| Crystal | Space group | System | Theory | Remark | Result |
|---|---|---|---|---|---|
| VSi2 | P6222 | off-center O on Si's site | RPBE + defect scattering theory | not checked against measurements; only the initial slope, as a whole at.% may add far less | isotropic average of the dilute-limit defect resistivity per at.% 62.6 μΩ cm per at.% |
| Ru2Si | Pnma | substitutional chlorine on the silicon site (ClSi) | r2SCAN + defect scattering theory | not checked against measurements | isotropic average of the dilute-limit defect resistivity per at.% 18.2 μΩ cm per at.%; specific residual resistivity along the a axis (dilute limit) 21.5 μΩ cm per at.%; b-axis residual resistivity per atomic percent in the dilute limit 10.2 μΩ cm per at.%; c-axis residual resistivity per atomic percent in the dilute limit 22.7 μΩ cm per at.% |
| Ru | P63/mmc | titanium at a substitutional site (TiRu) | PBEsol + defect scattering theory | - | isotropic average of the dilute-limit defect resistivity per at.% 3.71 μΩ cm per at.% |
| NiSi2 | Fm-3m | substitutional phosphorus on the nickel site (PNi) | RPBE + defect scattering theory | not checked against measurements; the real crystal may never be dilute in its defects | Δρ_0/c in the dilute limit 24.3 μΩ cm per at.% |